DFT results

Ag2In4BiSbS4 (space group C222) by BEEF-vdW -> calculated bandgap 0.00 eV